Simulation summary

[DFT (PBEsol)] AcCuO6Se in P312 (remark: doubtful): hole conductivity effective mass (directional harmonic mean) = 4.900 m0
[r2SCAN+rVV10] MgPb2S3SnTe in Pm (remark: doubtful: the gap is so narrow that the bands may be inverted): hole conductivity effective mass (directional harmonic mean) = 0.155 m0
[rSCAN] BaCdO2 in P3_121 (remark: doubtful): hole conductivity effective mass (directional harmonic mean) = 4.454 m0
[hybrid DFT (HSE06)] C2Ca3SeSi in Cmmm: hole conductivity effective mass (directional harmonic mean) = 0.746 m0, highest Γ-point phonon frequency of the simulation cell = 1133 1/cm
[DFT (r2SCAN)] Ag2AuF6Ga in C2/m: hole conductivity effective mass (directional harmonic mean) = 2.426 m0
[MS2] AsLiRhSc in F-43m: hole conductivity effective mass (directional harmonic mean) = 0.290 m0
[DFT (r2SCAN)] Ge2HfO8Sn in Pmmm: hole conductivity effective mass (directional harmonic mean) = 1.541 m0
[r2SCAN+SOC] MgCu2SiS3Se in Cm: hole conductivity effective mass (directional harmonic mean) = 0.765 m0
[DFT (r2SCAN)] InO4P in Cmmm: hole conductivity effective mass (directional harmonic mean) = 1.537 m0
[r2SCAN+D4] CsLiO4Se in F-43m (remark: doubtful): hole conductivity effective mass (directional harmonic mean) = 2.756 m0
[DFT (PBEsol)] MgAl2GeO6 in R3: hole conductivity effective mass (directional harmonic mean) = 2.069 m0, VRH shear modulus G = 125.0 GPa, E_VRH = 313.1 GPa, single-crystal elastic constant C11 = 401.4 GPa, single-crystal elastic constant C12 = 147.3 GPa
[DFT (PBEsol)] AuGeP in R3m: hole conductivity effective mass (directional harmonic mean) = 0.262 m0, VRH shear modulus G = 34.40 GPa, E_VRH = 89.61 GPa, single-crystal elastic constant C11 = 107.5 GPa, single-crystal elastic constant C12 = 25.47 GPa